DFT results

According to DFT (PBE), neutral antisite selenium on the tellurium sublattice (SeTe) in Cd3Mg3S3Te2Se [P31m] (calculated in a cell of 36 atoms) has a mean outward shift of the defect site's first shell of neighbours of -0.149 Å and a largest shift of a host atom of 0.154 Å.
According to DFT (PBEsol), a neutral As-on-In antisite (site 1 of 2) in In3GaP2As2 [Amm2] (32-atom cell) has a mean outward shift of the defect site's first shell of neighbours of -0.027 Å and a largest shift of a host atom of 0.106 Å.
At the DFT (PBE) level, a neutral oxygen-site vacancy (VO) (site 3 of 4) in LiCsH4SO5 [Cm] (calculated in a cell of 24 atoms) shows a mean outward shift of the defect site's first shell of neighbours of -0.673 Å and a largest shift of a host atom of 0.728 Å.
At the r2SCAN meta-GGA level, neutral antisite antimony on the aluminum sublattice (SbAl) (next to 4 As) in Al5P2As2Sb [Imm2] (calculated in a cell of 30 atoms) shows a mean outward shift of the defect site's first shell of neighbours of 0.291 Å and a largest shift of a host atom of 0.325 Å.